Simulation summary

- Sb substituting for Si at the coincidence interface of tetragonal MoSi2(110) with Ru(0001), most stable site, one solute atom per 1.24 nm², matched at 7:19 surface cells, rotated by 4.2°, Ru strained by 1.6% and 1.3%: r2SCAN meta-GGA (remark: an idealized interface, with no sites tried inside the Ru) r_min(Sb–Ru) measured from the solute 2.54 Å, r_min(Sb–Mo) measured from the solute 2.66 Å, r_min(Sb–Si) measured from the solute 2.67 Å, Bader partial charge of the Sb impurity atom 0.09 e, Voronoi cell volume of the Sb solute 14.9 Å³